HSE run on BeSiP2 (space group No. 31) finished: formation energy per atom = -0.37 eV per atom
HSE run on Sc2S3(010) surface (space group No. 15), 16.3 Å film finished: mean nearest-neighbour distance = 2.492 Å, slab thickness between the outermost nuclei = 14.59 Å, shortest interatomic distance = 2.399 Å
HISS+SOC run on double perovskite ZrLa2MgO6(010) surface, 8.6 Å film finished: computed energy gap = 5.29 eV
MACE-MPA-0 (machine-learned potential) run on Ag2HgGeS3Te (space group Cm), Cl substituting for Te, 1 in 4 finished: substitutional energy = -0.79 eV